Computed values

compound	symmetry	method	result
Sr2Pd2Al3	C2/m	r²SCAN	atomic volume 22.6 Å³ per atom
intermetallic YRh2Cu3	P6/mmm	r²SCAN	on-site magnetic moment m_Rh 0.35 μB
C6H14Cl2MnN2O4	P2_1	r2SCAN+rVV10	principal EFG component Vzz at the Mn site -1.40 ×10²¹ V/m²; EFG asymmetry parameter η at the Mn site 0.98; modulus of the manganese nuclear quadrupole coupling e²Qq/h 11.1 MHz; highest ν_NQR(Mn) 2.96 MHz
NaTcRhP2	I-4m2	r²SCAN	L* value 75; a* value -5; yellowness (b*) 4; CIELAB chroma C* 6
sodium lanthanum technetium nitride (Na2LaTcN4)	Pmn2_1	r²SCAN	hole effective mass along [100] 3.2 m_0; c-axis hole effective mass 3.9 m_0; effective hole mass parallel to b 4.9 m_0
intermetallic La2MnNi9	P4/mmm	r²SCAN	plasma frequency 3.21 eV; root mean square (RMS) electron velocity on the Fermi surface 2.90 ×10⁵ m/s; figure of merit ρ0λ 16.6 ×10⁻¹⁶ Ω m²; smallest intraband plasma frequency 2.36 eV; maximum plasma energy ħω_p 3.56 eV; electrical resistivity times electron mean free path (ρ·λ) for transport along the best axis 13.5 ×10⁻¹⁶ Ω m²
strontium magnesium gallium arsenide (Sr2MgGa2As4)	C2/m	r²SCAN	E_f -0.84 eV atom⁻¹
potassium holmium bromide (K3HoBr6)	P2_1/c	r2SCAN+rVV10	mean Bader atomic volume of potassium 22.0 Å³; mean Bader atomic volume of holmium 15.4 Å³; mean Bader atomic volume of bromine 43.5 Å³
intermetallic SrPd3AuIn	P-6m2	r²SCAN	plasma frequency 4.65 eV; root mean square (RMS) electron velocity on the Fermi surface 7.33 ×10⁵ m/s; figure of merit ρ0λ 17.7 ×10⁻¹⁶ Ω m²; smallest intraband plasma frequency 3.37 eV; maximum plasma energy ħω_p 6.50 eV; electrical resistivity times electron mean free path (ρ·λ) for transport along the best axis 10.3 ×10⁻¹⁶ Ω m²
lead zirconium titanium oxide (Pb3ZrTi2O9)	Pmm2	r²SCAN	me* 1.40 m_0
TlTaOBr4	C2	r2SCAN+rVV10	in-plane electron effective mass 0.57 m_0; electron density-of-states effective mass 2.6 m_0; effective conduction band density of states (300 K) 1e+20 per cm³; spacing of the two lowest CBs 2.31 eV; hole effective mass mh* 0.67 m_0; in-plane hole mass 0.53 m_0
silver chromium oxide (AgCrO4)	Cmcm	r²SCAN	density 4.43 g/cm^3
RbPaO3	Pm-3m	r²SCAN	closest Pa–O contact distance 2.19 Å; closest Rb–O contact distance 3.10 Å
BaSn3S4	Cmcm	r2SCAN+rVV10 shifted to the HSE06 gap	n∞ 3.05; electronic part of the relative permittivity (εel) 9.29; n(589 nm) 3.43; Δn(λ → ∞) 0.634; Δn(589 nm) 0.498; photon energy at which the direct absorption coefficient reaches 1 μm⁻¹ 1.14 eV
Mo2O5	I-4	r2SCAN+U	atomic volume 13.5 Å³ per atom
ordered ZnIn0.5Ga0.5	Cmcm	r²SCAN	ε″ (interband, 3 eV) 7.6; ε″ (interband, 5 eV) 1.4
Ni(OH)F	R3m	HSE06	calculated VBM–CBM gap 5.38 eV
PtAg5	Cmmm	r²SCAN	atomic volume 16.8 Å³ per atom
sodium copper oxide (Na3CuO2)	Ibam	r²SCAN	electron density-of-states effective mass 0.79 m_0; effective conduction band density of states (300 K) 1.8e+19 per cm³; spacing of the two lowest CBs 1.50 eV; hole effective mass mh* 1.5 m_0; density of states effective mass of holes 2.0 m_0; Nv at room temperature 7.3e+19 per cm³
LiBrF6	C2/m	r2SCAN+rVV10	mean Bader atomic volume of lithium 3.1 Å³; mean Bader atomic volume of bromine 9.0 Å³; mean Bader atomic volume of fluorine 14.3 Å³
manganese oxide (Mn2O3)	P-1	r2SCAN+U	energy offset ΔE to the next same-spin valence band 0.19 eV
Yb2MnSe4	Fd-3m	r2SCAN+rVV10	DOS at EF 0.58 per eV per atom
thallium indium gallium iodide (TlIn2Ga3I6)	C2/m	r2SCAN+rVV10	E_hull 109 meV/atom; atomization energy per atom 2.52 eV atom⁻¹; density 5.17 g/cm^3; SOC-corrected formation energy -0.378 eV atom⁻¹
intermetallic YBi3	Pmm2	r2SCAN+rVV10	mean Bader atomic volume of yttrium 18.5 Å³; mean Bader atomic volume of bismuth 37.6 Å³